silver niobium selenide (Ag₃NbSe₄) (#215) | r2SCAN+rVV10 | formation energy -0.44 eV per atom